In the lab, unstrained HfO2 (phase not stated) shows an electronic permittivity of 4 (refractive index squared) and a refractive index of 2.122 (at 589 nm). With DFT (PBEsol), we obtain for t-hafnium oxide (+2.4% biaxial strain parallel to (100), zero out-of-plane strain) a minimum optical phonon frequency ω$_{min}$ at the Γ point (imaginary modes negative) of -83.99 cm^-1, an ε$_∞$ (isotropic average) of 5.125 and a mean long-wavelength refractive index of 2.264.

Calculations on TaPd2 (space group Immm) with PET-OMAD-S (machine-learned potential) yield a minimum optical phonon frequency ω$_{min}$ at the Γ point (imaginary modes negative) of 116.0 cm^-1.

Calculations on ordered Hf$_{0.8}$Zr$_{0.2}$S$_{1.8}$Te$_{0.2}$ (space group P3m1) with HSE06+D3(BJ) yield a minimum optical phonon frequency ω$_{min}$ at the Γ point (imaginary modes negative) of 16.02 cm^-1.

With PET-OMat-S (machine-learned potential), we obtain for Zn6S3Se2Te (space group R3m) a minimum optical phonon frequency ω$_{min}$ at the Γ point (imaginary modes negative) of 30.67 cm^-1, an orientation-averaged phonon thermal conductivity at 300 K of 7.511 W/(m·K), a κ$_{ph}$(300 K) perpendicular to the c axis of 8.438 W/(m·K), a c-axis component of the lattice thermal conductivity tensor at 300 K of 5.656 W/(m·K) and an average κ$_L$ at 300 K (isotopically pure) of 7.768 W/(m·K).